Calculated properties

Crystal & Space group & System & Functional & Remark & Result & expt. \\
\hline
ZnAu4Ba2Ge3 & P-4m2, No. 115 & neutral Zn antisite on the Au site (ZnAu) (site 2 of 3), 30-atom cell, from the pure elements & HSE & doubtful: it includes the strain energy of another functional's geometry & energy of formation 0.09 eV & - \\
Ni2Pd5 & I4/mmm, No. 139 & - & GGA-PBEsol & - & net magnetic moment μ 0.38 μB per atom & - \\
HfY2N3 & P-3m1, No. 164 & neutral Y antisite on the Hf site (YHf), 24-atom cell, from the pure elements & r²SCAN & - & energy of formation 0.01 eV & - \\
BiInAu & C2/m, No. 12 & - & r2SCAN+SOC & - & density of states within about 0.4 eV of the Fermi energy 0.358 states/eV per atom & - \\
Pb3SnS4 & Cmmm & Al substituting for Pb (site 2 of 2), 1 in 12 & LDA & - & calculated max. energy gap near EF 0.212 eV; calculated electronic gap between occupied and empty levels 0.000 eV & - \\
IrBaGeO6 & P312, No. 149 & - & MACE-MPA-0 (machine-learned potential) & not the ground state & mean atomic volume 15.3 Å³ per atom & - \\
CrMgRbCsH6 & P3m1, No. 156 & - & GGA-PBEsol & - & bulk elastic modulus 20 GPa & - \\
Co5Mo & P-62m, No. 189 & (10-10) surface, 15.1 Å film & LDA & - & net magnetic moment μ 0.70 μB per atom & - \\
VAlO3 & P21/m & (100) surface, 14.7 Å film & GGA-PBEsol & not the ground state & E_vac − EF 4.59 eV & - \\
Ni2NbZrGe4 & P4mm, No. 99 & - & HISS & - & net magnetic moment μ 0.18 μB per atom & - \\
α-MgCl2 & R-3m, No. 166 & two-dimensional structure, 1 layer & HSE06+D3 & - & calculated band gap Eg 7.50 eV & bulk MgCl2 (R-3m): band gap = 9.2 eV \\
Ru3VGe2 & P4/mmm, No. 123 & (101) surface, 5.7 Å film & r²SCAN & - & E_vac − EF 4.42 eV & - \\
Pt4Fe & R-3m, No. 166 & (10-11) surface, 9.4 Å film & r²SCAN & - & density of states within about 0.2 eV of the Fermi energy 1.035 states/eV per atom; spin polarization near the Fermi level -13.66 %; largest atomic spin magnetic moment 3.448 μ_B & - \\
Ni2CaP4 & Fddd, No. 70 & (010) surface, 6.9 Å film & HISS & doubtful: it includes the strain energy of another functional's geometry & surface energy γ 0.99 J/m^2 & - \\
β-MoMgO4 & C2/m, No. 12 & Mg-site Ga (GaMg) (site 2 of 2), 12.5% Ga & GGA-PBEsol & doubtful: the moment doesn't fit the electron count, so bands are partly filled on this k-mesh & net spin magnetization integrated over the cell 0.690 μ_B; largest atomic spin magnetic moment 0.087 μ_B & - \\
MnKTe2 & I-4m2, No. 119 & (100) surface, 6.4 Å film & r²SCAN & - & density of states within about 0.2 eV of the Fermi energy 0.291 states/eV per atom; largest atomic spin magnetic moment 4.419 μ_B & - \\
ordered TiPdAuIn0.5Al0.5 & P-4m2, No. 115 & neutral In antisite on the Al site (InAl), 32-atom cell & r²SCAN & - & average nearest-neighbor outward relaxation at the defect site 0.152 angstrom; largest displacement of a host atom 0.183 angstrom & - \\
Pt3HfS3Se5 & Cm, No. 8 & neutral Se vacancy (VSe) (site 2 of 5), 24-atom cell, from the pure elements & rVV10 & doubtful: it relaxed to a cell whose proportions differ from the given one's by over 8% & energy of formation 1.56 eV & - \\
SnPd6Ca2 & P-3m1, No. 164 & (0001) surface, 11.9 Å film & HSE & - & density of states within about 0.2 eV of the Fermi energy 0.187 states/eV per atom & - \\
Pd9MnHf2 & P4/mmm, No. 123 & - & r²SCAN & - & length of lattice vector a 3.968 angstrom; lattice constant c 11.82 angstrom & - \\
Sc4Rh2CoPd & C2/m & - & r²SCAN & - & mean atomic volume 16.6 Å³ per atom & - \\
CuTiHf & I4mm, No. 107 & - & r²SCAN & - & density of states within about 0.2 eV of the Fermi energy 0.514 states/eV per atom; mean Fermi velocity ⟨vF⟩ 3.469 10⁵ m/s & - \\
Zn2Ga2N2SO & Pm & - & SevenNet-l3i5 (machine-learned potential) & - & mean atomic volume 13.8 Å³ per atom & - \\
Sn3Ge4Si5 & P1, No. 1 & neutral Ge vacancy (VGe) (site 4 of 4), 24-atom cell, from the pure elements & HSE & doubtful: it includes the strain energy of another functional's geometry & energy of formation 2.09 eV & - \\